Simulation summary

interstitial H near the interface of amorphous HfO2 on amorphous SiO2, 0.8 Å into the amorphous SiO2 from interface 1, bonded to 1 O at charge +1, bonded to 1 Hf at charge -1; TASK (remark: one site in one model; a metastable level in HSE06; includes a wider rearrangement of the stack; the H stays a proton, with its electrons on the stack's own atoms; not converged with the cell's size; the same calculation in HSE06 missed its lab check); transition level above valence band of amorphous HfO2 (0/-1): 1.75 eV
interstitial H near the interface of amorphous HfO2 on amorphous Al2O3, 0.8 Å into the amorphous Al2O3 from interface 2, bonded to 1 O at charge +1, bonded to 2 Hf at charge -1; HSE06 (remark: one site in one model; not converged with the cell's size; its depth differs with its charge; this method missed its lab check); transition level above valence band of amorphous HfO2 (+1/-1): 3.34 eV; transition level below conduction band of amorphous HfO2 (+1/-1): 2.22 eV; transition level above valence band of amorphous Al2O3 (+1/-1): 3.12 eV; transition level below conduction band of amorphous Al2O3 (+1/-1): 2.31 eV